| Compound | Symmetry | System | Method | Remark | Result |
|---|---|---|---|---|---|
| Ga1 Na1 Se2 | I4/mcm | - | DFT (PBE) | doubtful: it includes the strain energy of another functional's geometry | formation energy -0.8 eV/atom |
| Ge2 Ni7 Si2 | P3m1 | at 6 GPa | PET-OMat-S (machine-learned potential) | - | volume 12 Å³/atom |
| ordered Sn₀.₃₇₅Ge₀.₆₂₅ | P3m1 | - | GFN1-xTB (tight binding) | - | volume 28 Å³/atom |
| Cd3 Se1 Te2 | Imm2 | +0.75% biaxial strain in the (001) plane | PET-OMat-S+D3(BJ) (machine-learned potential) | - | volume 33 Å³/atom |